formula & space group & system & functional & remark & result \\
\hline
hydroxylated rutile SnO2(110), with 4.7 terminal OH and 4.7 bridging OH per nm² & - & C atom (in C3H9Si; bonded to 3 H and Si; one of 3 alike) of the adsorbed product of the step O-H* + SiMe3(NMe2) → O-SiMe3* + HNMe2, adsorption density 0.78 nm⁻² & HSE06 ΔSCF on r2SCAN+rVV10 geometries & its lab check passed, but had no case like this; the product may have lower forms & C 1s BE (vs. E_vac of the adsorbate-free surface, one-point calibration to experiment) 288.97 eV \\
organosilicate glass (SiCOH) with one methyl group to each Si (modelled as Si22C22O33H66) & - & one NH3 molecule, at one cell's lowest site, centred 1.94 Å from the nearest atom of the undisturbed glass, closest contact H to H 2.29 Å, at rest & r2SCAN+rVV10 & the glass is a bond-switching model & ω_harm of the guest (highest mode, fixed host) 3560 cm⁻¹; rigid-host harmonic frequency ω of guest mode 2 (in descending order of frequency) 3550 cm⁻¹; ω_harm of the guest (3rd highest mode, fixed host) 3430 cm⁻¹; 4th highest harmonic eigenfrequency of the guest with the glass immobilised 1640 cm⁻¹; 5th highest harmonic eigenfrequency of the guest with the glass immobilised 1630 cm⁻¹; 6th highest harmonic eigenfrequency of the guest with the glass immobilised 1030 cm⁻¹ \\
mixed H/I-terminated Si(111), made from the one-H-per-top-Si-atom surface by replacing 2.6 H per nm² with I & - & reaction H(surface) + HI(g) → I(surface) + H2(g), periodic surface cell, 1.15 nm² in area & HSE06//r2SCAN+rVV10 & r2SCAN+rVV10 missed its lab check on metals & coverage-averaged reaction energy, 0 → this coverage -0.74 eV; mean energy of reaction for raising the coverage from 0.9 per nm² to this value -0.73 eV \\
Sn_5 cluster on α-Al₂O₃(0001) hydroxylated with 15.3 bridging OH per nm² & - & not reacted with the substrate & r2SCAN+rVV10 & this method missed its lab check; may include a change of the surface itself; the flat form isn't level & energy of the heaped or upright form less the flat-lying form -0.52 eV \\
BN & F-43m & Mg on B's site & r2SCAN meta-GGA & the spin is unsure & number of unpaired spins in charge state +1 2; number of unpaired spins in charge state 0 1; number of unpaired spins in charge state -1 0.0; m_loc(Mg), q = +1, PAW-sphere projection 0.05 μ_B \\
Be+Hf co-substituted rocksalt AlN (cation-site fractions: 4.17% Be, 4.17% Hf) & - & 0 GPa, Al₄₄Be₂Hf₂N₄₈ quasirandom supercell, single configuration & HSE06 on r2SCAN+rVV10 geometries & this method missed its lab check & calculated E_gap (counting any defect levels) 4.34 eV \\
Al(CH₃)₂F adsorbed on the Al/Ir termination of IrAl(110) & - & - & RPBE//rev-vdW-DF2 & the same calculation in rev-vdW-DF2 missed its lab check & Ead (negative = bound) -1.09 eV; formation energy w.r.t. Al(s) + CH₄(g) + HF(g) + H₂(g) -1.05 eV \\
amorphous In-Ga-Zn oxide (In:Ga:Zn = 1:2:1) & - & O atom (bonded to 2 In and 2 Ga; 2.45 Å from the defect) at an O vacancy holding one H (charge +1; as H on metal; the missing O was bonded to 1 In and 2 Ga; nearest metals Ga at 1.8 Å, In at 1.9 Å, Ga at 2.2 Å, Ga at 3.6 Å and Ga at 3.7 Å) & r2SCAN meta-GGA & not checked against measurements; a learned potential made the glass; includes a lasting rearrangement of the glass; without the cell's charged background, about 0.2 eV higher per unit of positive charge; with the core hole its sign may differ & initial-state O 1s core-level shift (CLS) from the mean O binding energy in the defect-free film -0.07 eV; initial-state oxygen 1s core-electron binding energy minus that of the same atom without the defect 0.06 eV \\
dissociative ionization of gaseous POI₂ into PI₂ + O⁺ + 2 e⁻ by electron impact & - & - & PBE0-D3(BJ)//ωB97X-D3(BJ) & not checked against measurements & Eth (thermochemical, 0 K) 18.63 eV \\
bare W(110) slab & - & reaction Hf(NEtMe)4 → C12H31HfN4* + H* (by C-H scission; Hf(NEtMe)4 = tetrakis(ethylmethylamido)hafnium) at a full inhibitor layer of acetylacetone (enol) (bound by Hacac → C5H7O2* + ½ H2; 2.7 per nm²), less one molecule per cell,, 1.48 nm² of surface per supercell & optB88-vdW//r2SCAN+rVV10 & not checked against measurements; other bonds change too & reaction energy from the separated reactants to the adsorbed products -1.40 eV \\
a-InGaZnO₄ at a low density of 5.24 g/cm³ & - & O atom (bonded to 2 In and 2 Zn at 1.92 to 2.23 Å), melt-quench model no. 5, without defects & HSE06 on r2SCAN geometries & such values missed their lab check; a learned potential made the glass & C_Q(¹⁷O) 1.67 MHz \\
YPdTl & P-62m, no. 189 & relaxed using the r2SCAN functional & HSE06 + Boltzmann transport with a constant mean free path & not checked against measurements & Δρ⊥/ρ0 (orbital, averaged over three axes, Bλ = 100 T·nm) 3.1 %; Δρ⊥/ρ0 (orbital, averaged over three axes, Bλ = 1000 T·nm) 61 %; longitudinal orbital MR (three-axis average, field × mean free path = 100 T nm) 0.97 %; longitudinal orbital MR (three-axis average, field × mean free path = 1000 T nm) 15 % \\
hydrogen-covered germanium (110) surface & - & reaction SnH4(g) + H* → SnH3* + H2(g) (exchange with a surface group; the two bonds swap partners) at a surface Ge atom, slab model with a 1.36 nm² lateral cell & transition-state theory on ωB97M-V//r2SCAN+rVV10 & not checked against measurements & log10 of the reaction rate per free site in s⁻¹ from the gas at 1 Torr and 300 °C -15.6; log10 of the reaction rate per free site in s⁻¹ from the gas at 1 Torr and 400 °C -12.8; log10 of the reaction rate per free site in s⁻¹ from the gas at 1 Torr and 500 °C -10.7; base-10 logarithm of the rate constant (s⁻¹) at 300 °C, with the adsorbed state as the initial state -7.9; base-10 logarithm of the rate constant (s⁻¹) at 400 °C, with the adsorbed state as the initial state -4.9 \\
(2,4-dimethylpentadienyl)(ethylcyclopentadienyl)ruthenium adsorbed on diamond(100)-(2×1), with one H on each dimer atom & - & 0.99 intact molecules per nm² & RPBE-D3//r2SCAN+rVV10 & not checked against measurements & energy of adsorption, negative when adsorption is favorable -0.70 eV \\
In-Ga-Zn oxide (amorphous, 3:1:2 metal atomic ratio) & - & Zn atom (bonded to 5 O; to 4 O without the defect; 3.56 Å from the defect) at an O vacancy holding two H (charge 0; as two H on metals; the missing O was bonded to 1 In, 1 Ga and 2 Zn; nearest metals Zn at 1.9 Å, Ga at 1.9 Å, Zn at 2.2 Å, In at 2.8 Å and Ga at 3.4 Å) & HSE06 on r2SCAN geometries & such values missed their lab check; a learned potential made the glass; the sign means little, as η is near 1 & electric quadrupole interaction constant C_Q(⁶⁷Zn) -17.4 MHz \\
extra sodium atom in porous organosilicate glass (SiCOH) with a 2:3 methyl-to-Si ratio & - & in the 0 charge state, mean over the most stable site of each cell & HSE06 on r2SCAN geometries & not checked against measurements; the glass is a bond-switching model & solution energy relative to a free sodium atom -0.16 eV \\
SiOCH, modeled as methylated amorphous SiO₂ with 2.8 Si-CH₃ and 1.4 OH per nm² & - & reaction O-H* + Ru(cymene)(chd) → O-Ru(chd)(cymene·H)* (Ru(cymene)(chd) = (1,3-cyclohexadiene)(p-cymene)ruthenium) at a full inhibitor layer of (dimethylamino)trimethylsilane (bound by SiMe3(NMe2) + H* → SiC3H9* + C2H7N; 0.7 per nm²), 1.45 nm² of surface per supercell & HSE06-D3(BJ)//r2SCAN+rVV10 & not checked against measurements; one patch of a glass that a learned potential made; the slab may have a lower form & reaction energy from the separated reactants to the adsorbed products 0.62 eV \\
monoclinic P21/c HfO₂ co-doped with Y (12.5%) and Ta (12.5%) on the cation sublattice & - & 0 GPa, Hf₂₄Y₄Ta₄O₆₄ quasirandom supercell, single configuration & r2SCAN+rVV10 & not checked against measurements & bulk modulus K (VRH) 170 GPa; shear modulus (Voigt–Reuss–Hill average) 97 GPa \\
GaAs (F-43m) with Se on 3.7% of the As sites (8.1×10²⁰ cm⁻³) & - & periodic array of neutral dopants, at the undoped r2SCAN lattice, no spin-orbit coupling & HSE06 on r2SCAN geometries & this method missed its lab check & calculated electron-induced band gap change in the pristine host (jellium model, equal carrier density) -0.040 eV \\
gas-phase dissociative ionization e⁻ + Ga(C5Me5)Me2 → GaMe2⁺ + C5Me5 + 2 e⁻ & - & - & PBE0-D3(BJ)//ωB97X-D3(BJ) & not checked against measurements & Eth (thermochemical, 0 K) 8.50 eV \\
gas-phase dissociation AuMe(C2H4) → AuMe + C2H4 & - & - & CCSD(T)//ωB97X-D3(BJ) & not checked against measurements & bond strength (BDE, 0 K) 1.14 eV \\
amorphous InGaO_x (In/Ga = 3/1) & - & O atom (bonded to 2 In and 1 Ga; to 3 In and 1 Ga without the defect; 2.82 Å from the defect) at an O vacancy holding one H (charge +1; as H on metal; the missing O was bonded to 1 In and 2 Ga; nearest metals Ga at 1.8 Å, Ga at 2.2 Å, In at 2.3 Å, In at 3.2 Å and Ga at 3.2 Å) & HSE06 on r2SCAN geometries & such values missed their lab check; a learned potential made the glass & C_Q(¹⁷O) -3.40 MHz \\
In-Ga-Zn oxide (amorphous, 2:1:1 metal atomic ratio) & - & O atom (neighbours Zn at 1.90 Å (which has 4 O), Zn at 2.01 Å (4 O), In at 2.17 Å (5 O), In at 2.25 Å (5 O); 2.56 Å from the defect) at an O vacancy holding two H (charge 0; as two H on metals; the missing O was bonded to 1 In, 1 Ga and 2 Zn; nearest metals In at 1.9 Å, Ga at 2.0 Å, Zn at 2.1 Å, Zn at 2.2 Å and Zn at 3.6 Å) & HSE06 on r2SCAN geometries & such values missed their lab check; a learned potential made the glass & C_Q(¹⁷O) 3.59 MHz; electric field gradient asymmetry parameter 0.25 \\
reaction TaI5(g) + 2 SiHCl3(g) + 9/2 H2(g) → TaSi2(s) + 6 HCl(g) + 5 HI(g) & - & - & r2SCAN+rVV10//rev-vdW-DF2 & this method missed its lab check, putting depositions too far uphill & reaction energy (electronic) 6.82 eV; Gibbs reaction energy at 200 °C, all gases at 1 bar each 4.24 eV; Gibbs reaction energy at 300 °C, all gases at 1 bar each 3.74 eV; Gibbs reaction energy at 400 °C, all gases at 1 bar each 3.25 eV \\